First-principles data

According to r2SCAN meta-GGA, an O atom (bonded to 2 In, 1 Ga and 1 Zn; 2.72 Å from the defect) at an O vacancy holding two H (charge 0; as two H on metals; the missing O was bonded to 1 Ga and 3 Zn; nearest metals Zn at 1.7 Å, Zn at 1.9 Å, Zn at 2.5 Å, Ga at 3.1 Å and In at 3.4 Å) in glassy InGaZnO₄ (remark: such values missed their lab check; a learned potential made the glass) has a ¹⁷O quadrupole coupling constant (C_Q) of 2.30 MHz and an EFG tensor asymmetry of 0.57.